r2SCAN gives Fe(Ir) (next to 12 Ir) in Ir3Co (space group P-6m2) (1 in 27) a ΔE_sub of -0.59 eV.
GAM gives the (11-20) surface plane of KLuO2 (space group R-3m) (6.7 Å film) a CBM depth below vacuum of 1.62 eV.
GAM gives Y(Zr) (site 1 of 4) in Zr5Te6 (space group P-3m1) (1 in 15) a DOS near E_F (about ±0.4 eV) of 0.628 states/eV per atom.
PBEsol gives a (100) thin film of Lu2Ni2In (about 7 Å thick, with La for the outermost Lu) a work function φ of 2.55 eV.
PBEsol gives Ca substituting for Mo in MoAs2 (space group C2/m) (8.33% Ca) a DOS near E_F (about ±0.4 eV) of 0.389 states/eV per atom.
PBEsol predicts that a 2D sheet of In2S2Se has a CBM depth below vacuum of 5.87 eV.
optPBE-vdW predicts that neutral V(P) (site 3 of 5) in InAl5P5Sb (space group Cm) (36-atom cell) (remark: doubtful: the k-mesh, or the interpolation on it, may be too coarse) has a total magnetization of the cell of 0.444 Bohr magnetons and a largest atomic spin magnetic moment of 0.030 Bohr magnetons.
r2SCAN predicts that Ni2H (space group P-3m1) has an atomic volume of 7.7 Å³/atom.
r2SCAN+SOC predicts that Si(Al) in MgLaPt4Al2 (space group R-3m) (1 in 8) (remark: doubtful: it includes the strain energy of another functional's geometry) has a ΔE_sub of 0.71 eV.
HSEsol+SOC predicts that the (110) surface plane of Zr2Pt2GaBi (space group I-42d) (11.2 Å film) (remark: doubtful: it includes the strain energy of another functional's geometry) has a surface energy σ of 1.85 J/m2.
r2SCAN predicts that Ag(Ti) in CsCl-type TiRu (1 in 16) has a DOS near E_F (about ±0.4 eV) of 0.331 states/eV per atom.
vdW-DF-C09 predicts that Ti(V) in Ca2VIr3 (space group P6_3/mmc) (1 in 6) (remark: doubtful: it includes the strain energy of another functional's geometry) has a ΔE_sub of -0.77 eV.
BEEF-vdW predicts that Zn(In) in Sc2InAlC (space group P4/mmm) (12.5% Zn) has a DOS near E_F (about ±0.4 eV) of 0.323 states/eV per atom.
MN15-L gives Sc2In3AlN6 (space group P31m) a threshold energy for strong absorption (10 per micrometer) of 3.322 eV, a reflectivity at 589 nm of 19.38 %, a real refractive index (589 nm) of 2.555, a real refractive index (193 nm) of 2.304 and an optical extinction coefficient at a wavelength of 193 nm of 1.816.
r2SCAN+rVV10 predicts that Pt(Ru) in YRuIn3 (space group Pm-3m) (1 in 6) has a DOS near E_F (about ±0.4 eV) of 0.410 states/eV per atom.
r2SCAN+SOC predicts that the (100) surface plane of Sc2In3GaN6 (space group C2/m) (9.6 Å film) (remark: doubtful) has a work function φ of 4.17 eV.
PBEsol predicts that a (110) thin film of PdNi4 (about 8 Å thick ({210} on the underlying cubic axes), with Co for the outermost Ni) has a DOS near E_F (about ±0.2 eV) of 1.672 states/eV per atom, a DOS spin polarization near E_F of -76.15 % and a largest atomic spin magnetic moment of 2.071 Bohr magnetons.
r2SCAN+rVV10 predicts that Pd(W) in tetragonal WO3 (space group P4/ncc) (1 in 8) has a total magnetization of the cell of 2 Bohr magnetons and a largest atomic spin magnetic moment of 0.875 Bohr magnetons.
PBEsol gives LaPtGa2Al (space group Imm2) an atomic volume of 19.6 Å³/atom.
r2SCAN+rVV10 gives Ga substituting for Cu in CoPtPdCu (space group P4mm) (1 in 8) a DOS near E_F (about ±0.4 eV) of 0.667 states/eV per atom, a DOS spin polarization near E_F of -52.65 %, a total magnetization of the cell of 20.65 Bohr magnetons and a largest atomic spin magnetic moment of 2.226 Bohr magnetons.
TM predicts that the (100) surface plane of TiPd2Sn (space group I4/mmm) (4.3 Å film) (remark: doubtful: it includes the strain energy of another functional's geometry) has a surface energy σ of 1.75 J/m2.
r2SCAN0 predicts that neutral Zn(i) in Cu2ZnSnS4 (space group P-42c) (32-atom cell) has a calculated maximum gap around the Fermi energy of 1.498 eV and a calculated energy separation between the highest filled and lowest empty states of 1.498 eV.
HSE12s predicts that Pb substituting for Hf in 1T-HfTe2 (space group P-3m1) (1 in 9) has a DOS near E_F (about ±0.4 eV) of 0.270 states/eV per atom.
HSE06 gives Yb9Si13Ge2 (space group R3) (far pair) (remark: doubtful) a DOS near E_F (about ±0.4 eV) of 0.377 states/eV per atom.